{"compound": "amorphous Ga-Zn mixed oxide with a molar Ga-to-Zn ratio of 2:1", "system": "melt-quench model no. 5, without defects", "method": "LAK ΔSCF on r2SCAN geometries", "remark": "such values missed their lab check; a learned potential made the glass", "change in the average O 1s − Ga 2p binding energy difference relative to crystalline β-Ga2O3 [eV]": -0.03, "change in the mean O 1s − Zn 2p binding energy difference relative to crystalline ZnO [eV]": -0.06}